At the r²SCAN+rVV10 level, Au₂Se (space group Pn3̄m, cubic) shows an Au 5d PDOS per atom integrated over occupied states of 9.6, an occupied Au 5d band center relative to the valence band maximum of -2.21 eV, a Se 4p PDOS per atom integrated over occupied states of 4.5 and an occupied Se 4p band center relative to the valence band maximum of -3.30 eV.
At the r2SCAN meta-GGA level, LaCu (space group Cmcm, orthorhombic) shows a La 5d PDOS per atom integrated over occupied states of 2.4, a centroid of the occupied La 5d PDOS (E_F = 0) of -1.69 eV, a La 4f PDOS per atom integrated over occupied states of 0.1, a centroid of the occupied La 4f PDOS (E_F = 0) of -1.54 eV, a Cu 3d PDOS per atom integrated over occupied states of 9.7 and a centroid of the occupied Cu 3d PDOS (E_F = 0) of -3.26 eV.
According to r²SCAN+U, Na₂Ni₅O₁₀ (space group P1̄, triclinic) has a Ni 3d PDOS per atom integrated over occupied states of 8.0, an occupied Ni 3d band center relative to the valence band maximum of -4.11 eV, an O 2p PDOS per atom integrated over occupied states of 4.9 and an occupied O 2p band center relative to the valence band maximum of -3.71 eV.
At the r2SCAN meta-GGA level, Rh4PtZn5 (space group P4/mmm) shows a Rh 4d PDOS per atom integrated over occupied states of 8.7, a centroid of the occupied Rh 4d PDOS (E_F = 0) of -1.94 eV, a Pt 5d PDOS per atom integrated over occupied states of 9.3, a centroid of the occupied Pt 5d PDOS (E_F = 0) of -3.28 eV, a Zn 3d PDOS per atom integrated over occupied states of 10 and a centroid of the occupied Zn 3d PDOS (E_F = 0) of -6.80 eV.
According to r2SCAN meta-GGA, YAsP₄ (space group P2₁/m, monoclinic) has a P 3p PDOS per atom integrated over occupied states of 3.5 and an occupied P 3p band center relative to the valence band maximum of -3.70 eV.
At the r2SCAN meta-GGA level, La3MgZn2 (space group P4/mmm) shows a La 5d PDOS per atom integrated over occupied states of 2.7, a centroid of the occupied La 5d PDOS (E_F = 0) of -1.36 eV, a La 4f PDOS per atom integrated over occupied states of 0.1, a centroid of the occupied La 4f PDOS (E_F = 0) of -0.83 eV, a Zn 3d PDOS per atom integrated over occupied states of 9.9 and a centroid of the occupied Zn 3d PDOS (E_F = 0) of -7.13 eV.
At the r²SCAN+rVV10 level, YZnInTe3 (space group Cmcm) shows an Y 4d PDOS per atom integrated over occupied states of 1.9, a Zn 3d PDOS per atom integrated over occupied states of 10, an occupied Zn 3d band center relative to the valence band maximum of -7.45 eV, an In 5s PDOS per atom integrated over occupied states of 1.9, an occupied In 5s band center relative to the valence band maximum of -3.52 eV and an In 5p PDOS per atom integrated over occupied states of 1.1.
At the r²SCAN+rVV10 level, RbSrHgBr₅ (space group C2/c, monoclinic) shows a Rb 4p PDOS per atom integrated over occupied states of 6.0, an occupied Rb 4p band center relative to the valence band maximum of -9.04 eV, a Hg 5d PDOS per atom integrated over occupied states of 10, an occupied Hg 5d band center relative to the valence band maximum of -5.34 eV, a Br 4p PDOS per atom integrated over occupied states of 5.7 and an occupied Br 4p band center relative to the valence band maximum of -1.01 eV.
At the r2SCAN meta-GGA level, Y3Pd4Sn (space group Pm) shows an Y 4d PDOS per atom integrated over occupied states of 1.9, a centroid of the occupied Y 4d PDOS (E_F = 0) of -2.42 eV, a Pd 4d PDOS per atom integrated over occupied states of 9.3, a centroid of the occupied Pd 4d PDOS (E_F = 0) of -3.40 eV, a Sn 5s PDOS per atom integrated over occupied states of 1.4 and a centroid of the occupied Sn 5s PDOS (E_F = 0) of -7.79 eV.
According to r2SCAN meta-GGA, Zn₅In (space group C2/m, monoclinic) has a Zn 3d PDOS per atom integrated over occupied states of 10, a centroid of the occupied Zn 3d PDOS (E_F = 0) of -7.79 eV, an In 5s PDOS per atom integrated over occupied states of 1.3, a centroid of the occupied In 5s PDOS (E_F = 0) of -6.03 eV, an In 5p PDOS per atom integrated over occupied states of 2.8 and a centroid of the occupied In 5p PDOS (E_F = 0) of -3.84 eV.
At the r2SCAN meta-GGA level, Pd6Ga2P (space group P-62m) shows a Pd 4d PDOS per atom integrated over occupied states of 9.2, a centroid of the occupied Pd 4d PDOS (E_F = 0) of -3.08 eV, a Ga 4s PDOS per atom integrated over occupied states of 1.2, a centroid of the occupied Ga 4s PDOS (E_F = 0) of -6.98 eV, a Ga 4p PDOS per atom integrated over occupied states of 2.1 and a centroid of the occupied Ga 4p PDOS (E_F = 0) of -3.52 eV.
At the r²SCAN+rVV10 level, C₂H₉B₇Sb₂ (space group Pna2₁, orthorhombic) shows a B 2p PDOS per atom integrated over occupied states of 2.4, an occupied B 2p band center relative to the valence band maximum of -4.74 eV, a C 2p PDOS per atom integrated over occupied states of 3.4, an occupied C 2p band center relative to the valence band maximum of -5.02 eV, a Sb 5s PDOS per atom integrated over occupied states of 1.7 and an occupied Sb 5s band center relative to the valence band maximum of -7.67 eV.
According to r2SCAN meta-GGA, Y₂RuAl₄Ge₂ (space group I4/mmm, tetragonal) has a Ge 4s PDOS per atom integrated over occupied states of 1.3, a centroid of the occupied Ge 4s PDOS (E_F = 0) of -8.68 eV, a Ge 4p PDOS per atom integrated over occupied states of 3.0 and a centroid of the occupied Ge 4p PDOS (E_F = 0) of -2.77 eV.
According to r2SCAN meta-GGA, Ca₄Pd₂Au₃ (space group P3̄m1, trigonal) has a Pd 4d PDOS per atom integrated over occupied states of 9.7, a centroid of the occupied Pd 4d PDOS (E_F = 0) of -2.71 eV, an Au 5d PDOS per atom integrated over occupied states of 9.8 and a centroid of the occupied Au 5d PDOS (E_F = 0) of -4.63 eV.
At the r²SCAN+rVV10 level, K2Ti(OH)6 (space group R-3) shows a H 1s PDOS per atom integrated over occupied states of 0.3 and an occupied H 1s band center relative to the valence band maximum of -5.10 eV.
According to r2SCAN meta-GGA, ZrAuGe2 (space group P4/nmm) has a Zr 4d PDOS per atom integrated over occupied states of 3.2, a centroid of the occupied Zr 4d PDOS (E_F = 0) of -2.36 eV, an Au 5d PDOS per atom integrated over occupied states of 9.6, a centroid of the occupied Au 5d PDOS (E_F = 0) of -4.96 eV, a Ge 4s PDOS per atom integrated over occupied states of 1.4 and a centroid of the occupied Ge 4s PDOS (E_F = 0) of -8.53 eV.
At the r²SCAN+rVV10 level, PbY2I2 (space group R-3m) shows a Pb 6s PDOS per atom integrated over occupied states of 1.5, an occupied Pb 6s band center relative to the valence band maximum of -8.52 eV, a Pb 6p PDOS per atom integrated over occupied states of 3.3, an occupied Pb 6p band center relative to the valence band maximum of -1.42 eV, an Y 4d PDOS per atom integrated over occupied states of 1.9 and an I 5p PDOS per atom integrated over occupied states of 5.3.
At the r²SCAN+rVV10 level, C₂₄H₃₄O₂S₂ (space group P1̄, triclinic) shows a C 2p PDOS per atom integrated over occupied states of 2.9, an occupied C 2p band center relative to the valence band maximum of -4.30 eV, a H 1s PDOS per atom integrated over occupied states of 0.7, an occupied H 1s band center relative to the valence band maximum of -4.61 eV, an O 2p PDOS per atom integrated over occupied states of 4.6 and an occupied O 2p band center relative to the valence band maximum of -2.90 eV.
According to r²SCAN+rVV10, K3MgCd2Cl9 (space group P-3m1) has a K 3p PDOS per atom integrated over occupied states of 6.0, an occupied K 3p band center relative to the valence band maximum of -11.71 eV, a Cd 4d PDOS per atom integrated over occupied states of 10, an occupied Cd 4d band center relative to the valence band maximum of -6.55 eV, a Cl 3p PDOS per atom integrated over occupied states of 5.7 and an occupied Cl 3p band center relative to the valence band maximum of -1.23 eV.
According to r2SCAN meta-GGA, Zr₃Rh₂IrGa₃ (space group P6̄2m, hexagonal) has a Ga 4s PDOS per atom integrated over occupied states of 1.1, a centroid of the occupied Ga 4s PDOS (E_F = 0) of -7.00 eV, a Ga 4p PDOS per atom integrated over occupied states of 2.3 and a centroid of the occupied Ga 4p PDOS (E_F = 0) of -3.06 eV.
At the r²SCAN+rVV10 level, TlReCl₆ (space group R3̄, rhombohedral) shows a Tl 6s PDOS per atom integrated over occupied states of 2.0, a centroid of the occupied Tl 6s PDOS (E_F = 0) of -3.74 eV, a Tl 6p PDOS per atom integrated over occupied states of 0.7, a Re 5d PDOS per atom integrated over occupied states of 4.8, a centroid of the occupied Re 5d PDOS (E_F = 0) of -3.87 eV and a Cl 3p PDOS per atom integrated over occupied states of 5.3.
According to r²SCAN+U, Nd2CuGe2O8 (space group Cm) has a Ge 4p PDOS per atom integrated over occupied states of 1.0, an occupied Ge 4p band center relative to the valence band maximum of -4.26 eV, an O 2p PDOS per atom integrated over occupied states of 5.0 and an occupied O 2p band center relative to the valence band maximum of -2.53 eV.
At the r2SCAN meta-GGA level, HfTa2Pd9 (space group I4/mmm) shows a Hf 5d PDOS per atom integrated over occupied states of 2.8, a centroid of the occupied Hf 5d PDOS (E_F = 0) of -3.00 eV, a Ta 5d PDOS per atom integrated over occupied states of 3.7, a centroid of the occupied Ta 5d PDOS (E_F = 0) of -3.21 eV, a Pd 4d PDOS per atom integrated over occupied states of 9.2 and a centroid of the occupied Pd 4d PDOS (E_F = 0) of -3.45 eV.
According to r2SCAN meta-GGA, La₂MgPt₃Ge₄ (space group P4̄m2, tetragonal) has a La 5d PDOS per atom integrated over occupied states of 2.2, a centroid of the occupied La 5d PDOS (E_F = 0) of -2.63 eV, a La 4f PDOS per atom integrated over occupied states of 0.2, a centroid of the occupied La 4f PDOS (E_F = 0) of -1.82 eV, a Pt 5d PDOS per atom integrated over occupied states of 8.9 and a centroid of the occupied Pt 5d PDOS (E_F = 0) of -3.80 eV.